DFT results

a-InZnO (In:Zn = 1:2), Zn atom (bonded to 5 O; to 6 O without the defect; 2.30 Å from the defect) at an O vacancy holding one H (charge -1; as H on metal; the missing O was bonded to 4 Zn; nearest metals Zn at 1.7 Å, Zn at 1.8 Å, Zn at 2.3 Å, Zn at 3.2 Å and Zn at 3.4 Å) | r2SCAN meta-GGA (remark: such values missed their lab check; a learned potential made the glass; it may ionize in a larger cell; metals trap two of the electrons, and in HSE06 such forms are almost never as stable as charge +1; includes a lasting rearrangement of the glass) | C_Q (e²qQ/h) of ⁶⁷Zn -21.4 MHz | asymmetry parameter η of the electric field gradient tensor 0.25
amorphous In-Ga-Zn oxide (In:Ga:Zn = 4:1:1), Zn atom (bonded to 4 O; to 5 O without the defect; 2.39 Å from the defect) at an O vacancy (charge 0; the missing O was bonded to 3 In and 2 Zn; nearest metals In at 1.5 Å, In at 2.3 Å, In at 2.4 Å, Zn at 2.4 Å and Zn at 2.5 Å) | LAK on r2SCAN geometries (remark: such values missed their lab check; a learned potential made the glass) | C_Q (e²qQ/h) of ⁶⁷Zn 19.2 MHz
amorphous In-Ga-Zn-O (In:Ga:Zn = 2:1:2), Zn atom (bonded to 3 O; to 4 O without the defect; 2.34 Å from the defect) at an O vacancy holding two H (charge +2; as one H on metal and a hydroxyl; the missing O was bonded to 2 In and 1 Zn; nearest metals In at 1.8 Å, Zn at 2.5 Å, Zn at 2.7 Å, In at 2.8 Å and Zn at 3.2 Å) | HSE06 on r2SCAN geometries (remark: such values missed their lab check; a learned potential made the glass; the structure isn't a minimum in HSE06; includes a lasting rearrangement of the glass) | C_Q (e²qQ/h) of ⁶⁷Zn 51.9 MHz
amorphous In-Zn oxide (In:Zn = 1:5), Zn atom (bonded to 4 O at 1.92 to 2.00 Å) (the highest in coupling of 3 such), defect-free, quenched sample 6 | LAK on r2SCAN geometries (remark: such values missed their lab check; a learned potential made the glass) | C_Q (e²qQ/h) of ⁶⁷Zn -7.9 MHz
amorphous In-Ga-Zn-O (In:Ga:Zn = 1:1:2), Zn atom (bonded to 4 O; 1.97 Å from the defect) at an O vacancy (charge 0; the missing O was bonded to 1 In and 2 Zn; nearest metals Zn at 1.9 Å, Zn at 2.0 Å, Ga at 2.7 Å, In at 2.7 Å and Zn at 3.5 Å) | r2SCAN meta-GGA (remark: such values missed their lab check; a learned potential made the glass) | C_Q (e²qQ/h) of ⁶⁷Zn 20.8 MHz | asymmetry parameter η of the electric field gradient tensor 0.87
a-GaZnO (Ga:Zn = 1:5), Zn atom (bonded to 4 O; 2.27 Å from the defect) at an O vacancy (charge +2; the missing O was bonded to 5 Zn; nearest metals Zn at 2.3 Å, Zn at 2.3 Å, Zn at 2.4 Å, Zn at 2.6 Å and Zn at 2.7 Å) | r2SCAN meta-GGA (remark: such values missed their lab check; a learned potential made the glass; includes a lasting rearrangement of the glass; the sign means little, as η is near 1) | C_Q (e²qQ/h) of ⁶⁷Zn 13.7 MHz | asymmetry parameter η of the electric field gradient tensor 0.96
amorphous In-Ga-Zn-O (In:Ga:Zn = 1:3:6), Zn atom (bonded to 4 O; 2.05 Å from the defect) at an O vacancy with one H 4.0 Å away (charge -1; as H on metal; the missing O was bonded to 2 Ga and 2 Zn; the metals nearest to the vacant site are Ga at 1.3 Å, Zn at 1.8 Å, Zn at 2.0 Å, Zn at 3.1 Å and Ga at 3.6 Å) | LAK on r2SCAN geometries (remark: such values missed their lab check; a learned potential made the glass; metals trap two of the electrons, and in HSE06 such forms are almost never as stable as charge +1; includes a lasting rearrangement of the glass; the sign means little, as η is near 1) | C_Q (e²qQ/h) of ⁶⁷Zn 19.8 MHz
amorphous Ga-Zn oxide (Ga:Zn = 1:1), Zn atom (bonded to 4 O; 3.83 Å from the defect) at interstitial H (charge +1; as a hydroxyl; nearest metals Ga at 2.4 Å, Zn at 2.6 Å, Ga at 2.7 Å, Zn at 2.9 Å and Ga at 3.1 Å) | r2SCAN meta-GGA (remark: such values missed their lab check; a learned potential made the glass) | C_Q (e²qQ/h) of ⁶⁷Zn 26.4 MHz | asymmetry parameter η of the electric field gradient tensor 0.14
a-InZnO (In:Zn = 2:1), Zn atom (bonded to 4 O at 1.89 to 2.17 Å), defect-free quenched configuration #7 | LAK on r2SCAN geometries (remark: such values missed their lab check; a learned potential made the glass; the sign means little, as η is near 1) | C_Q (e²qQ/h) of ⁶⁷Zn 28.2 MHz
amorphous In-Ga-Zn-O (In:Ga:Zn = 2:1:3), Zn atom (neighbours O at 1.96, 1.97 and 1.98 Å; H at 1.64 Å; nearest metal Zn at 2.73 Å; 1.64 Å from the defect) at an O vacancy holding two H (charge 0; as two H on metals; the missing O was bonded to 1 Ga and 3 Zn; nearest metals Zn at 1.9 Å, Zn at 2.0 Å, Zn at 2.5 Å, Ga at 3.2 Å and Zn at 3.3 Å) | LAK on r2SCAN geometries (remark: such values missed their lab check; a learned potential made the glass) | C_Q (e²qQ/h) of ⁶⁷Zn -10.5 MHz | asymmetry parameter η of the electric field gradient tensor 0.69
a-InZnO (In:Zn = 1:1), Zn atom (bonded to 4 O; 3.71 Å from the defect) at an O vacancy holding one H (charge +1; as H on metal; the missing O was bonded to 1 In and 2 Zn; nearest metals Zn at 1.8 Å, Zn at 1.9 Å, In at 2.4 Å, In at 3.4 Å and Zn at 3.5 Å) | r2SCAN meta-GGA (remark: such values missed their lab check; a learned potential made the glass) | C_Q (e²qQ/h) of ⁶⁷Zn 15.8 MHz | asymmetry parameter η of the electric field gradient tensor 0.43
a-GaZnO (Ga:Zn = 5:1), Zn atom (bonded to 4 O at 1.95 to 2.02 Å), defect-free quenched configuration #8 | LAK on r2SCAN geometries (remark: such values missed their lab check; a learned potential made the glass) | C_Q (e²qQ/h) of ⁶⁷Zn -9.3 MHz
a-InZnO (In:Zn = 1:3), Zn atom (bonded to 4 O; 2.56 Å from the defect) at an O vacancy holding two H (charge +2; as one H on metal and a hydroxyl; the missing O was bonded to 4 Zn; nearest metals Zn at 1.9 Å, Zn at 1.9 Å, Zn at 2.1 Å, Zn at 3.2 Å and Zn at 3.4 Å) | r2SCAN meta-GGA (remark: such values missed their lab check; a learned potential made the glass) | C_Q (e²qQ/h) of ⁶⁷Zn 13.6 MHz | asymmetry parameter η of the electric field gradient tensor 0.42
amorphous In-Ga-Zn-O (In:Ga:Zn = 3:2:1), Zn atom (bonded to 4 O; 3.57 Å from the defect) at interstitial H (charge -1; as H on metal; nearest metals In at 1.8 Å, In at 2.2 Å, Ga at 3.0 Å, Zn at 3.6 Å and In at 3.7 Å) | r2SCAN meta-GGA (remark: such values missed their lab check; a learned potential made the glass; usually not the lowest form at this charge; includes a lasting rearrangement of the glass) | C_Q (e²qQ/h) of ⁶⁷Zn 20.9 MHz | asymmetry parameter η of the electric field gradient tensor 0.71
amorphous In-Ga-Zn-O (In:Ga:Zn = 1:3:2), Zn atom (bonded to 4 O; 3.17 Å from the defect) at an O vacancy (charge 0; the missing O was bonded to 1 Ga and 3 Zn; nearest metals Zn at 1.2 Å, Ga at 1.4 Å, Zn at 3.0 Å, Zn at 3.2 Å and Ga at 3.2 Å) | r2SCAN meta-GGA (remark: such values missed their lab check; a learned potential made the glass; includes a lasting rearrangement of the glass) | C_Q (e²qQ/h) of ⁶⁷Zn 22.8 MHz | asymmetry parameter η of the electric field gradient tensor 0.49
amorphous In-Ga-Zn-O (In:Ga:Zn = 5:1:6), Zn atom (bonded to 4 O; 3.97 Å from the defect) at interstitial H (charge -1; as a hydroxyl; nearest metals Zn at 2.3 Å, Zn at 2.4 Å, Zn at 2.5 Å, In at 2.9 Å and Zn at 2.9 Å) | HSE06 on r2SCAN geometries (remark: such values missed their lab check; a learned potential made the glass; it may ionize in a larger cell; metals trap two of the electrons, and in HSE06 such forms are almost never as stable as charge +1; includes a lasting rearrangement of the glass) | C_Q (e²qQ/h) of ⁶⁷Zn 19.5 MHz
amorphous In-Ga-Zn-O (In:Ga:Zn = 3:1:2), Zn atom (bonded to 4 O; 3.56 Å from the defect) at an O vacancy with one H 2.8 Å away (charge -1; as H on metal; the missing O was bonded to 1 In, 1 Ga and 2 Zn; the metals nearest to the vacant site are Ga at 1.5 Å, In at 1.8 Å, Zn at 2.7 Å, Zn at 2.9 Å and Zn at 3.0 Å) | HSE06 on r2SCAN geometries (remark: such values missed their lab check; a learned potential made the glass; it may ionize in a larger cell; metals trap two of the electrons, and in HSE06 such forms are almost never as stable as charge +1; the sign means little, as η is near 1) | C_Q (e²qQ/h) of ⁶⁷Zn -27.0 MHz
amorphous In-Ga-Zn-O (In:Ga:Zn = 5:1:3), Zn atom (bonded to 5 O; 3.93 Å from the defect) at an O vacancy holding one H (charge -1; as H on metal; the missing O was bonded to 3 In and 1 Zn; nearest metals In at 2.0 Å, In at 2.0 Å, Zn at 2.3 Å, In at 2.5 Å and In at 3.7 Å) | HSE06 on r2SCAN geometries (remark: such values missed their lab check; a learned potential made the glass; it may ionize in a larger cell; metals trap two of the electrons, and in HSE06 such forms are almost never as stable as charge +1) | C_Q (e²qQ/h) of ⁶⁷Zn 16.9 MHz
amorphous In-Ga-Zn-O (In:Ga:Zn = 1:4:1), Zn atom (bonded to 4 O at 1.88 to 2.11 Å), defect-free quenched configuration #8 | LAK on r2SCAN geometries (remark: such values missed their lab check; a learned potential made the glass; the sign means little, as η is near 1) | C_Q (e²qQ/h) of ⁶⁷Zn 20.5 MHz
a-GaZnO (Ga:Zn = 1:2), Zn atom (bonded to 4 O; 3.87 Å from the defect) at an O vacancy holding two H (charge 0; as two H on metals; the missing O was bonded to 4 Zn; nearest metals Zn at 1.6 Å, Zn at 1.8 Å, Zn at 2.3 Å, Zn at 2.6 Å and Zn at 3.4 Å) | r2SCAN meta-GGA (remark: such values missed their lab check; a learned potential made the glass) | C_Q (e²qQ/h) of ⁶⁷Zn 27.0 MHz | asymmetry parameter η of the electric field gradient tensor 0.07
a-InGaZnO₄ obtained at a quenching rate of 3 K ps⁻¹, Zn atom (bonded to 4 O; 3.51 Å from the defect) at an O vacancy with one H 2.2 Å away (charge -1; as H on metal; the missing O was bonded to 2 Ga and 1 Zn; the metals nearest to the vacant site are Ga at 1.6 Å, Ga at 1.6 Å, Zn at 2.1 Å, Ga at 3.2 Å and Zn at 3.4 Å) | LAK on r2SCAN geometries (remark: such values missed their lab check; a learned potential made the glass; metals trap two of the electrons, and in HSE06 such forms are almost never as stable as charge +1) | C_Q (e²qQ/h) of ⁶⁷Zn -21.6 MHz
amorphous In-Ga-Zn oxide (In:Ga:Zn = 10:1:1), Zn atom (bonded to 4 O and 1 H; to 4 O without the defect; 1.97 Å from the defect) at an O vacancy holding one H (charge +1; as H on metal; the missing O was bonded to 1 In, 1 Ga and 1 Zn; nearest metals Ga at 1.8 Å, Zn at 2.0 Å, In at 2.2 Å, In at 3.3 Å and In at 3.7 Å) | HSE06 on r2SCAN geometries (remark: such values missed their lab check; a learned potential made the glass; the structure isn't a minimum in HSE06) | C_Q (e²qQ/h) of ⁶⁷Zn 29.0 MHz
a-InZnO (In:Zn = 5:1), Zn atom (bonded to 4 O; 3.51 Å from the defect) at interstitial H (charge -1; as a hydroxyl; nearest metals Zn at 2.3 Å, Zn at 2.6 Å, In at 2.7 Å, In at 2.7 Å and In at 3.0 Å) | HSE06 on r2SCAN geometries (remark: such values missed their lab check; a learned potential made the glass; it may ionize in a larger cell; metals trap two of the electrons, and in HSE06 such forms are almost never as stable as charge +1; includes a lasting rearrangement of the glass) | C_Q (e²qQ/h) of ⁶⁷Zn -23.9 MHz
amorphous In-Ga-Zn oxide (In:Ga:Zn = 1:2:1), Zn atom (bonded to 4 O; 3.61 Å from the defect) at interstitial H (charge -1; as a hydroxyl; nearest metals Ga at 2.4 Å, Zn at 2.6 Å, In at 3.0 Å, Ga at 3.1 Å and Ga at 3.5 Å) | HSE06 on r2SCAN geometries (remark: such values missed their lab check; a learned potential made the glass; it may ionize in a larger cell; metals trap two of the electrons, and in HSE06 such forms are almost never as stable as charge +1) | C_Q (e²qQ/h) of ⁶⁷Zn 15.9 MHz